optB86b-vdW run on hafnium titanium telluride (HfTiTe) (No. 129) finished: formation energy from the elements = -0.48 eV/atom
DFT (r2SCAN) run on titanium osmium germanide (Ti3Os4Ge) (No. 229) finished: net magnetization = 0.00 μB per atom
DFT (r2SCAN) run on (0001) K7La5H2O10 surface (No. 166) finished: surface formation energy = 0.58 J/m²
DFT (r2SCAN) run on Na14Tl intermetallic (No. 136) finished: crystallographic density D_x = 1.64 g/cc, formation energy with respect to competing phases = 10 meV per atom, E_coh = 1.16 eV/atom, total DOS at the Fermi energy = 0.44 per eV per atom
r2SCANh run on Sr7Ag7CuHg(AsO4)8 (No. 8) finished: theoretical electronic band gap = 1.44 eV
DFT (r2SCAN) run on palladium zinc arsenide (Pd4ZnAs) (No. 62) finished: K_0 = 156 GPa
DFT (r2SCAN) run on Y7Ga16Pb intermetallic (No. 191), (0001) surface finished: surface formation energy = 1.34 J/m²
DFT (r2SCAN) run on sodium lithium niobium oxide (Na2LiNbO4) (No. 13) finished: volume per atom = 11.0 Å³/atom
DFT (r2SCAN) run on Ca4ThB10C10 (No. 83) finished: K_0 = 158 GPa
DFT (r2SCAN) run on MgGa2SnN4 (I-42m) finished: formation energy from the elements = -0.53 eV/atom
DFT (r2SCAN) run on strontium pyrosulfate (No. 205) finished: volume per atom = 19.6 Å³/atom
DFT (r2SCAN) run on MgTi4C2N3 (No. 71) finished: K_0 = 256 GPa
r2SCAN+rVV10 run on LiVO2(OH)2 (No. 4) finished: formation energy from the elements = -1.92 eV/atom
DFT (r2SCAN) run on KCuZrTeSe2 (No. 62) (remark: another defect is cheaper) finished: minimum swap energy ΔE_swap over pairs of unlike atoms = 2.10 eV
HSE06 (on a learned potential's structures, which DFT didn't relax again where its forces were small, with any size correction from that potential's own relaxations, and in HSE06's lattice) run on orthorhombic Gd2TiO5 (remark: here with no correction for the supercell's size) finished: E_m(V_O) along the lowest-barrier path (HSE06) = 0.50 eV
DFT (r2SCAN) run on dicalcium aluminosilicate (No. 9) finished: net magnetization = 0.00 μB per atom